Simulation summary

Compound & Space group & System & Functional & Remark & Result \\
\hline
an extra Ir atom in silicon-rich hydrogenated amorphous silicon nitride (SiN:H) with 13% H & - & mean over cells' lowest sites & DFT (r2SCAN) & not checked against measurements; the glass is a bond-switching model; an electronic state is unsure & (+/0) donor level above the valence band 0.71 eV; (0/-) acceptor level above the valence band 1.06 eV \\
P_S defect in freestanding single-layer 2H-MoS$_2$ at −2% biaxial strain & - & - & r²SCAN+rVV10 & such values missed their lab check & (0/-) acceptor level above the valence band 0.50 eV; (0/-) acceptor level below the conduction band 1.52 eV; ε(0/-1) − E$_{vac}$ -5.60 eV \\
zinc-blende GaP & F-43m & Cd on Ga's site next to O on P's site, in its lowest form at each charge & DFT (r2SCAN) & not checked against measurements & (0/2-) transition level above the valence band 1.55 eV; pressure coefficient of the (0/-2) transition level relative to the valence band maximum 12 meV/GPa; d(E$_C$ − E$_T$)/dp, 0/-2 level -31 meV/GPa \\
hexagonal gallium nitride & - & pair made of magnesium replacing gallium and beryllium replacing gallium (MgGa–BeGa), total magnetization (μB): 1 for q = +1, 0 for q = 0 & hybrid DFT (HSE06) & one charge is never the lowest (negative U); the spin is unsure & (+/0) donor level above the valence band 0.46 eV; (+/0) donor level below the conduction band 2.75 eV \\
ferroelectric strontium bismuth tantalate & - & arsenic replacing tantalum (AsTa) & r²SCAN with HSE06 band edges & the host's gap is unsure & (0/2-) transition level above the valence band 3.13 eV; (0/2-) transition level below the conduction band 0.64 eV \\
antimony interstitial in amorphous SiBCN with 8% hydrogen & - & most stable site in each amorphous cell, cell-averaged & PBEsol on r²SCAN geometries & not checked against measurements; the glass is a bond-switching model; the guest binds to a flaw of the glass in some cells; this method may prefer other sites; inside a band & (4+/3+) transition level above the valence band -1.36 eV \\
orthorhombic Si$_2$CN$_4$ (silicon carbodiimide nitride) & Aea2, orthorhombic & lanthanum replacing carbon (LaC) & r²SCAN with HSE06 band edges + a polaron self-interaction correction & less sure for a partly filled d or f shell; the host's gap may be too narrow; this method missed its lab check & (0/-) acceptor level above the valence band 2.69 eV; (0/-) acceptor level below the conduction band 3.08 eV \\
monoclinic WO$_3$ (tungsten trioxide) & P2$_1$/c, monoclinic & nitrogen replacing oxygen (NO), 4e Wyckoff site, 2 W neighbours, mean distance 1.97 Å & hybrid DFT (HSE06) & the host's gap is unsure; not checked against measurements & (5+/-) transition level above the valence band 1.93 eV; (5+/-) transition level below the conduction band 1.23 eV \\
diamond (carbon) & - & substitutional chlorine impurity (ClC), total magnetization (μB): 2 for q = +1, 3 for q = 0 & HISS & the spin is unsure; this method missed its lab check & (+/0) donor level above the valence band 3.13 eV; (+/0) donor level below the conduction band 2.89 eV \\
Mg dissolved interstitially in a-SiCN:H with 21% H & - & most stable site in each amorphous cell, cell-averaged & HSE06 on r²SCAN geometries & not checked against measurements; the glass is a bond-switching model; the guest binds to a flaw of the glass in some cells; a charge between them is left out, as it didn't stay on the guest & (2+/0) transition level above the valence band 1.66 eV \\
diamond-cubic Ge & Fd-3m & Ta on Ge's site & r²SCAN with HSE06 band edges & an unsure finite-size correction; spin-orbit coupling matters here, and is left out; less sure for a partly filled d or f shell; this method missed its lab check & (0/-) acceptor level above the valence band 0.31 eV; (0/-) acceptor level below the conduction band 0.45 eV \\
hexagonal lanthanum oxide & - & carbon replacing oxygen (CO), μ$_{tot}$(q = +6) = 0 μB, μ$_{tot}$(q = +5) = 1 μB, q = +5 in a metastable atomic configuration & DD-r²SCAN & it has rearranged away from the named sites; one charge is never the lowest (negative U); an unsure charge correction & (6+/5+) transition level above the valence band 3.46 eV; (6+/5+) transition level below the conduction band 2.58 eV \\
rutile germanium dioxide & - & cadmium replacing germanium (CdGe) & hybrid DFT (HSE06) & the host's gap may be too narrow & (0/-) acceptor level above the valence band 0.71 eV; (0/-) acceptor level below the conduction band 3.06 eV; (-/2-) double acceptor level above the valence band 1.44 eV; (-/2-) double acceptor level below the conduction band 2.33 eV \\
diamond cubic silicon & Fd$\bar{3}$m, cubic & pair made of a substitutional selenium impurity and a substitutional gallium impurity (SeSi–GaSi), total magnetization (μB): 0 for q = +1, 1 for q = 0 & DD-r²SCAN & - & (+/0) donor level above the valence band 0.89 eV; (+/0) donor level below the conduction band 0.25 eV \\
monoclinic HfO2 & P21/c & interstitial Fe, in its lowest form at each charge & hybrid DFT (HSE06) & not checked against measurements & (3+/2+) triple donor level above the valence band 1.80 eV; pressure coefficient of the (+3/+2) transition level relative to the valence band maximum -4 meV/GPa; d(E$_C$ − E$_T$)/dp, +3/+2 level 5 meV/GPa \\
vanadium on Ti's site in free-standing monolayer TiS3 & - & - & dielectric-dependent range-separated hybrid r²SCAN & such values missed their lab check & (0/-) acceptor level above the valence band 1.52 eV; (0/-) acceptor level below the conduction band -0.02 eV; ε(0/-1) − E$_{vac}$ -4.50 eV \\
cubic Y2O3 & Ia-3 & Cl on O's site, net spin 0 μB at charge +1 and 1 μB at charge 0 & HISS & this method missed its lab check & (+/0) donor level above the valence band 5.57 eV; (+/0) donor level below the conduction band 0.85 eV \\
wurtzite zinc oxide & P6$_3$mc, hexagonal & pair made of a zinc-site vacancy and nitrogen replacing oxygen (VZn–NO), μ$_{tot}$(q = +3) = 0 μB, μ$_{tot}$(q = +2) = 1 μB, q = +2 in a metastable atomic configuration & hybrid DFT (HSE06) & it has rearranged away from the named sites; the same atoms are lower as another defect; one charge is never the lowest (negative U) & (3+/2+) triple donor level above the valence band 1.33 eV; (3+/2+) triple donor level below the conduction band 1.21 eV \\
rutile titanium dioxide & P4$_2$/mnm, tetragonal & zinc replacing titanium (ZnTi) & hybrid DFT (HSE06) & the host's gap is unsure & (2+/0) transition level above the valence band 0.68 eV; (2+/0) transition level below the conduction band 2.74 eV; (0/2-) transition level above the valence band 0.69 eV; (0/2-) transition level below the conduction band 2.73 eV \\
4H-silicon carbide & - & pair made of chlorine replacing carbon and arsenic replacing silicon (ClC–AsSi), minimum-energy configuration at every charge state & DFT (r2SCAN) & not checked against measurements & (+/0) donor level above the valence band 2.04 eV; pressure coefficient of the (+1/0) transition level relative to the valence band maximum 5 meV/GPa; d(E$_C$ − E$_T$)/dp, +1/0 level -3 meV/GPa \\
monoclinic As2Se3 & P21/c & Ca on As's site, on the 4e site with 3 Se neighbours at a mean 2.42 Å & DD-RSH-CAM & a charge may not be stable; this method missed its lab check & (3+/+) transition level above the valence band 0.18 eV; (3+/+) transition level below the conduction band 1.98 eV \\
α-alumina & R$\bar{3}$c, rhombohedral & pair made of silicon replacing aluminum and carbon replacing oxygen (SiAl–CO), minimum-energy configuration at every charge state & hybrid DFT (HSE06) & not checked against measurements & (0/-) acceptor level above the valence band 4.77 eV; pressure coefficient of the (0/-1) transition level relative to the valence band maximum 13 meV/GPa; d(E$_C$ − E$_T$)/dp, 0/-1 level 38 meV/GPa \\
tetragonal SrTiO3 & I4/mcm & Au on Ti's site, net spin 0 μB at charge +1 and 1 μB at charge 0 & DFT (r2SCAN) & one charge is never the lowest (negative U); depends on the cell's size; may include a distortion of the host itself; this method missed its lab check & (+/0) donor level above the valence band 1.43 eV; (+/0) donor level below the conduction band 0.87 eV \\
rutile magnesium fluoride & - & iridium replacing magnesium (IrMg) & hybrid DFT (HSE06) & spin-orbit coupling matters here, and is left out; less sure for a partly filled d or f shell; the host's gap may be too narrow & (-/2-) double acceptor level above the valence band 8.71 eV; (-/2-) double acceptor level below the conduction band 0.76 eV \\